CuLiSb in F-43m
functional: r²SCAN
atomic volume: 18.1 Å³ per atom

Ir2ScLu in Fm-3m
functional: r²SCAN
atomic volume: 17.6 Å³ per atom

Hf3GeO8 in I-42m
functional: r²SCAN
atomic volume: 10.8 Å³ per atom

WTaN in P4/nmm
functional: optB86b-vdW
atomic volume: 12.4 Å³ per atom

NaRbTe in Pnma
functional: r2SCAN+rVV10
atomic volume: 35.4 Å³ per atom

Sn2PbLi2 in I4mm
functional: r²SCAN
atomic volume: 22.8 Å³ per atom

InCdMgLi in I-4m2
functional: r²SCAN
atomic volume: 20.6 Å³ per atom

NiAsP in P213
functional: r²SCAN
atomic volume: 14.6 Å³ per atom